GW (G₀W₀@PBEsol) gives Mo2W2S4Se3Te (#6) (1 + 1 superlattice) a calculated band gap of 1.15 eV.